First-principles data

At the HSE06 on r²SCAN+rVV10 geometries level, an unsupported (001) nanosheet comprising 3 cationic layers of orthorhombic Pca21-ZrO2 (c-axis polarization, per 27 Å² cell: 1 extra OH⁻ on the positive side, 1 extra H⁺ on the negative side) (remark: not checked against measurements; sensitive to the arrangement of H) shows a vacuum level at the polarization's positive face minus that at its negative face of -0.27 eV.
At the ωB97X-D3(BJ) level, gaseous RuO2H⁺ (triplet, rearranged, cation of: hydridodioxoruthenium) shows a Hirshfeld charge on the Ru atom of 1.13 e, a least positive Hirshfeld charge on one O atom of -0.25 e, a most positive Hirshfeld charge on one O atom of -0.12 e, a Hirshfeld charge on the H atom of 0.24 e, a Hirshfeld spin population on the Ru atom of 1.50 and a lowest Hirshfeld spin population on one O atom of 0.08.
At the DLPNO-CCSD(T)/CBS//B3LYP-D4 plus ωB97M-V/SMD solvation level, the aqueous-phase reaction between HCl and SiF(NH2)2(NHSiH3) forming SiH3(NH2) and SiFCl(NH2)2 (1 M in pure H2O, no dissociation, no explicit solvent waters) (remark: checked against only a few measurements) shows a Gibbs energy of reaction at 25 °C of -31.5 kJ/mol.
According to r²SCAN+rVV10, the 180° (110) wall between ferroelectric domains of Pca21 orthorhombic Hf0.5Zr0.5O2 (a twin that exchanges a and b, by the operation (b,a,-c), cations ordered in planes that alternate along c) (remark: not checked against measurements) has a calculated band gap (of a single domain, on the supercell's k-mesh) of 4.5 eV, a calculated band gap (with the walls, on the supercell's k-mesh) of 4.3 eV, a valence band edge relative to a single domain's of 0.16 eV and a conduction band edge relative to a single domain's of -0.02 eV.
According to LDA, layered hexagonal (held flat) GaN with Zn on 8.33% of the cation sites and Ti on 8.33% of the cation sites (stress-free, one quasi-random Ga40Zn4Ti4N48 cell) (remark: not checked against measurements) has an energy relative to the wurtzite phase of 365.4 meV per formula unit.
At the r²SCAN+rVV10 level, the clean Al(110) surface after uptake of 13.3 S atoms/nm² (0.90 nm² surface cell) (remark: a rebuilt layer, which a real surface needn't reach; from a provisional projection) shows a mean ICOHP of the intact back bonds to Al before the modification (surface Al bonded to 1 S of the added atoms) of -1.67 eV and a mean ICOHP of the intact back bonds to Al after the modification (surface Al bonded to 1 S of the added atoms) of -1.93 eV.
At the harmonic transition-state theory on rev-vdW-DF2 level, the reaction O2* → 2 O* on Ni/Si-terminated NiSi(010) (axes b < a < c) (remark: this method missed its lab check on barriers; it probably has a faster way to split; no saddle was found on the path) shows a log10 of the forward rate constant in s⁻¹ (200 °C) of 13.0, a log10 of the forward rate constant in s⁻¹ (300 °C) of 13.1, a log10 of the forward rate constant in s⁻¹ (400 °C) of 13.1, a log10 of the backward rate constant in s⁻¹ (300 °C, per site at unit coverages) of -21.7 and a log10 of the reaction probability per collision from the gas (300 °C) of 0.0.
According to DD-RSH-CAM, interstitial tungsten (W(i)) in zinc-blende boron monophosphide (remark: a lower state may be missing; this method missed its lab check) has a lowest stable charge of 0.00 e.
According to r²SCAN+SOC + Boltzmann transport with a constant mean free path, orthorhombic Ga3Ni5 (space group Cmmm, No. 65) (r2SCAN-relaxed structure, c < a < b) (remark: the same calculation in r2SCAN missed its lab check; a component's sign depends on the scattering that is assumed) has an ordinary weak-field Hall coefficient at 295 K (negative if electron-like) (field along a) of -2.26 ×10⁻¹⁰ m³/C, an ordinary weak-field Hall coefficient at 295 K (negative if electron-like) (field along b) of -3.35 ×10⁻¹⁰ m³/C, an ordinary weak-field Hall coefficient at 295 K (negative if electron-like) (field along c) of -0.547 ×10⁻¹⁰ m³/C and an ordinary weak-field Hall coefficient at 295 K (negative if electron-like) (averaged over directions) of -2.05 ×10⁻¹⁰ m³/C.
According to PBEsol + Boltzmann transport with a constant mean free path, YMgCu4 (space group F-43m) (r2SCAN structure) (remark: not checked against measurements) has a transverse orbital magnetoresistance Δρ/ρ (averaged over three axes, with field times mean free path at 100 T nm) of 0.94 %, a transverse orbital magnetoresistance Δρ/ρ (averaged over three axes, with field times mean free path at 1000 T nm) of 29 %, a longitudinal orbital magnetoresistance Δρ/ρ (averaged over three axes, with field times mean free path at 100 T nm) of 0.38 % and a longitudinal orbital magnetoresistance Δρ/ρ (averaged over three axes, with field times mean free path at 1000 T nm) of 9.0 %.
According to rev-vdW-DF2, the Br-transfer step from adsorbed SiBr3CH3 to the Mo(110) surface, SiBr3CH3* → SiBr2CH3* + Br* (remark: further bonds break past the saddle) has a Si-Br distance in the transition state (breaking bond) of 2.39 Å, a magnitude of the transition state's imaginary frequency (rigid slab) of 57 cm-1, a net Bader charge on the adsorbate in the transition state of -0.32 e and a zero-point correction to the forward barrier of -0.02 eV.
According to HSE06, one H substituting for O in amorphous InGaZnO4 (mean over 3 sites with 1 Ga and 2 Zn nearby) (remark: a learned potential made the glass; not checked against measurements; in r2SCAN it would probably ionise first at some sites) has a lowest single-hop barrier (charge +1, from H on metal to a hydroxyl) of 1.23 eV.
At the scalar-relativistic r²SCAN level, a free pair of neutral krypton and thallium atoms (lowest-energy electronic solution found, vs. two non-interacting atoms) (remark: not checked against measurements; lacks spin-orbit coupling, which matters here) shows an interaction energy (1.8 Å apart) of 12.79 eV, an interaction energy (2 Å apart) of 6.486 eV, an interaction energy (2.2 Å apart) of 3.281 eV, an interaction energy (2.4 Å apart) of 1.624 eV, an interaction energy (2.6 Å apart) of 0.768 eV and an interaction energy (2.8 Å apart) of 0.332 eV.
According to LDA, (Na, Y)-codoped w-ZnO with Na on 4.17% and Y on 4.17% of cation sites (fully relaxed, single Zn44Na2Y2O48 SQS) (remark: not checked against measurements) has a lattice constant a of 3.227 Å and a lattice constant c of 5.156 Å.
At the r²SCAN+rVV10 level, tetrakis(ethylmethylamido)hafnium adsorbed on amorphous SiO2 with 4.1 OH per nm² (1.45 nm² cell) (remark: one patch of a glass that a learned potential made; the slab has a lower form) shows a shortest distance from the molecule's N to the surface's H of 1.65 Å, an elongation of the molecule's most stretched Hf-N bond on adsorption of 3 % and a net Bader charge of the adsorbed molecule of 0.18 e.
According to PBE0-D3(BJ)//ωB97X-D3(BJ), the gas-phase ion-pair formation e⁻ + nacnac → CH3NCCHC(CH3)NCH3⁺ + CH3⁻ + e⁻ (parent molecule: the neutral radical of the N,N'-dimethyl-2,4-pentanediiminato ligand) (remark: not checked against measurements) has a thermochemical threshold energy at 0 K of 9.07 eV.